First-principles data

Task: estimate the transition-state theory on r²SCAN+rVV10 result for an isolated Ir atom on a single MoTe₂ layer (remark: this method missed its lab check on barriers; the prefactor is assumed, and may be tenfold off).
Answer: Γ_hop per path in the easiest direction at 25 °C 1.5e-07 s⁻¹, Γ_hop per path in the easiest direction at 100 °C 0.0017 s⁻¹, Γ_hop per path in the easiest direction at 250 °C 73 s⁻¹ and Γ_hop per path in the easiest direction at 400 °C 29000 s⁻¹

Task: estimate the HSE06 on r²SCAN geometries result for an O atom (bonded to 3 In; 2.29 Å from the defect) at interstitial H (charge -1; as a hydroxyl; nearest metals Zn at 2.4 Å, In at 2.6 Å, In at 2.7 Å, In at 3.0 Å and In at 3.3 Å) in a-InGaZnO (In:Ga:Zn = 4:1:1) (remark: such values missed their lab check; a learned potential made the glass; metals trap two of the electrons, and in HSE06 such forms are almost never as stable as charge +1; includes a lasting rearrangement of the glass).
Answer: ¹⁷O quadrupole coupling constant (C_Q) 5.44 MHz